First-principles data

HfZr<sub>4</sub>Zn (P4/mmm, #123)
functional: LDA
remark: doubtful: it includes the strain energy of another functional's geometry
formation enthalpy: -0.04 eV per atom

Lu<sub>2</sub>NiGa (P4/mmm, #123)
functional: r²SCAN
formation enthalpy: -0.54 eV per atom

YBi (Pm-3m)
functional: PBEsol
formation enthalpy: -0.70 eV per atom
experiment: YBi (NaCl type, Fm-3m): formation enthalpy -0.954 eV/atom

Ti<sub>3</sub>Co<sub>2</sub>Cu (P4/mmm, #123)
functional: r²SCAN
formation enthalpy: -0.21 eV per atom

IrNi<sub>3</sub>Si<sub>2</sub> (P-6m2, #187)
functional: rSCAN
remark: doubtful: it includes the strain energy of another functional's geometry
formation enthalpy: -0.43 eV per atom

Ni<sub>3</sub>Ga (I4/mmm, #139)
functional: RPA@PBEsol
remark: doubtful: it includes the strain energy of another functional's geometry
formation enthalpy: -0.28 eV per atom

Ca<sub>4</sub>Zn<sub>2</sub>N<sub>2</sub>AsP (Pm, #6)
functional: mBEEF
remark: doubtful: it includes the strain energy of another functional's geometry
formation enthalpy: -0.96 eV per atom

Mg2Lu2O5 (P63/mmc)
functional: PBEsol+D3
remark: doubtful: it includes the strain energy of another functional's geometry
formation enthalpy: -3.26 eV per atom

2H-NbSe<sub>2</sub>
functional: rVV10
remark: doubtful: a label or description may not fit the structure that was computed
formation enthalpy: -0.79 eV per atom

Mn<sub>2</sub>Fe<sub>5</sub>Al (I4/mmm, #139)
functional: HSE06
remark: doubtful: the cell isn't fully relaxed
formation enthalpy: 0.10 eV per atom

MoSTe (P6<sub>3</sub>mc, #186)
functional: r2SCAN+rVV10
formation enthalpy: -0.62 eV per atom

ordered Zr<sub>0.5</sub>Ti<sub>0.5</sub>N (C2, #5)
functional: SevenNet-0 (machine-learned potential)
formation enthalpy: -1.71 eV per atom

Sr<sub>3</sub>TiGeO<sub>7</sub> (I4mm, #107)
functional: LDA
remark: doubtful: it includes the strain energy of another functional's geometry
formation enthalpy: -3.17 eV per atom

YPd2 (Fd-3m)
functional: PBEsol
remark: doubtful: two programs disagree under PBEsol
formation enthalpy: -0.81 eV per atom

Hg<sub>3</sub>Zn<sub>3</sub>S<sub>2</sub>Se<sub>4</sub> (Cm, #8)
functional: PBEsol
formation enthalpy: -0.42 eV per atom

Lu<sub>2</sub>ZnGe<sub>2</sub> (Immm, #71)
functional: PBEsol
formation enthalpy: -0.64 eV per atom